Calculated properties

## gas-phase reaction AgCl(PMe3) → AgCl + PMe3
ωB97M-V//PBE0-D3(BJ) in PySCF results
remark: not checked against measurements
bond dissociation energy at 298 K (as an enthalpy): 173.0 kJ/mol

## gas-phase reaction AlEt2Cl → AlEtCl + Et
ωB97M-V//PBE0-D3(BJ) results
remark: not checked against measurements
bond dissociation energy at 298 K (as an enthalpy): 328.7 kJ/mol
reaction Gibbs free energy at 298 K and 1 bar: 270 kJ/mol
reaction Gibbs free energy at 500 K and 1 bar: 228 kJ/mol
reaction Gibbs free energy at 700 K and 1 bar: 187 kJ/mol

## gas-phase reaction TaCl4(OtBu) → TaCl4 + OtBu
ωB97M-V//PBE0-D3(BJ) results
remark: not checked against measurements
bond dissociation energy at 298 K (as an enthalpy): 395.9 kJ/mol
reaction Gibbs free energy at 298 K and 1 bar: 341 kJ/mol
reaction Gibbs free energy at 500 K and 1 bar: 302 kJ/mol
reaction Gibbs free energy at 700 K and 1 bar: 263 kJ/mol

## gas-phase reaction P(iPr)Cl2 → PCl2 + iPr
ωB97M-V//PBE0-D3(BJ) results
bond dissociation energy at 298 K (as an enthalpy): 280.5 kJ/mol
reaction Gibbs free energy at 298 K and 1 bar: 223 kJ/mol
reaction Gibbs free energy at 500 K and 1 bar: 184 kJ/mol
reaction Gibbs free energy at 700 K and 1 bar: 146 kJ/mol

## gas-phase reaction VI4 → VI3 + I
ωB97M(2)//PBE0-D3(BJ) results
bond dissociation energy at 298 K (as an enthalpy): 228.6 kJ/mol

## gas-phase reaction BMe2F → BMeF + Me
PBE0-D3(BJ) results
remark: not checked against measurements
bond dissociation energy at 298 K (as an enthalpy): 431.8 kJ/mol
ΔrS(298 K, 1 bar): 164 J/(mol K)

## gas-phase reaction WCl2(NH2)4 → WCl2(NH2)3 + NH2
CCSD(T)//PBE0-D3(BJ) results
remark: not checked against measurements
bond dissociation energy at 298 K (as an enthalpy): 199.9 kJ/mol

## gas-phase reaction AlH3(NEtMe2) → AlH2(NEtMe2) + H
CCSD(T)//PBE0-D3(BJ) results
remark: not checked against measurements
bond dissociation energy at 298 K (as an enthalpy): 369.5 kJ/mol